Simulation summary

1. Ta54O [P4/mmm], no spin: r2SCAN volume 17.8 Å³ per atom
2. brownmillerite-type Al$_{2}$Ca$_{2}$O$_{5}$: HISS calculated band gap by HISS 6.27 eV, calculated excess of the least direct gap over the band gap by HISS 0.00 eV
3. V$_{2}$Ga$_{4}$O$_{9}$ [No. 165]: HSE06 volume 9.8 Å³ per atom
4. Ba2PdO4 [Pbam]: r2SCAN magnetic moment 0.00 μB per atom
5. GaPtLi [No. 194]: r2SCAN formation energy -0.67 eV per atom
6. Ga$_{2}$Ta$_{5}$C$_{3}$ (01$\bar{1}$8) surface [No. 166]: r2SCAN surface energy 2.38 J/m²
7. PdCa$_{3}$As$_{2}$ [No. 62]: r²SCAN+rVV10 volume 23.7 Å³ per atom
8. alumotantite (TaAlO$_{4}$), (0 0 1) surface: HSE06, as a correction to r²SCAN electron affinity by HSE06 3.94 eV, ionisation energy by HSE06 8.93 eV